Formula & Symmetry & Case & Method & Remark & Result \\
\hline
ordered Sr0.75Ca0.25Zn & #123 & tungsten replacing calcium (WCa), 1/4 substitution & r2SCAN & - & length of lattice vector a 3.748 Å; lattice parameter c 15.39 Å; average nearest-neighbor distance at the 8-coordinate dopant site 2.637 Å; volume change per atom -3.585 % \\
Li4OsH6 & R-3c & Rh substituting for Os, 1 in 4 & r2SCAN & doubtful & length of lattice vector a 8.169 Å; lattice parameter c 10.03 Å; volume change per atom -1.263 % \\